Computed values

Task: estimate the HSE06 result for SbSnPS6 (R3).
Answer: calculated E_g^dir 1.292 eV

Q: What does r2SCAN+SOC give for ordered Ba0.5Ca1.5Rh3Cu (R3m) (-3.6% uniaxial strain parallel to [0001])?
A: The average DOS within approximately ±0.4 eV of the Fermi level is 0.833 states/eV per atom.

Task: estimate the r²SCAN result for AlCrLa2O6 (P4/mmm) (remark: not the ground state).
Answer: maximum spin magnetic moment on a single atom 2.441 μ_B

Q: What does HSE06 give for H8NC3Cl (P21/c) (+2.4% uniaxial strain along [010])?
A: The calculated band gap E_g is 6.95 eV.

Task: estimate the PBEsol result for Ir2NpSi2 (P4/nmm) (+2.25% uniaxial strain parallel to [001]) (remark: not the ground state).
Answer: volume per atom 16.5 Å3/atom

Task: estimate the OFR2 result for Ni4PtRuSi6 (Pmm2).
Answer: formation energy per atom -0.46 eV atom⁻¹

Q: What does rev-vdW-DF2 give for rhombohedral S (R-3)?
A: The min. optical phonon freq. at Γ (imag. as negative) is 97.68 cm^-1.

Q: What does PBEsol give for BaSrIn2 (R3m)?
A: The min. optical phonon freq. at Γ (imag. as negative) is 71.15 cm^-1.

Task: estimate the PBEsol result for TaHfSi (P-62m).
Answer: average DOS within approximately ±0.2 eV of the Fermi level 0.907 states/eV per atom

Q: What does HSE06 give for Al2PSb (Fdd2) (I-4 order)?
A: The calculated band gap E_g is 1.81 eV.

Task: estimate the r2SCAN+D3(BJ) result for C2H7N3O2 (P-1).
Answer: calculated band gap E_g 4.00 eV

Q: What does PBEsol give for V2HfBaO8 (P-3m1)?
A: The elastic stiffness coefficient c33 is 99.39 GPa, the elastic stiffness coefficient c44 is 25.35 GPa, the Poisson's ratio (Voigt–Reuss–Hill average) is 0.323, the longitudinal sound speed in the polycrystalline material is 4.834 km s⁻¹, the v_t (polycrystal) is 2.474 km s⁻¹ and the Debye temperature from elastic wave velocities is 325.4 K.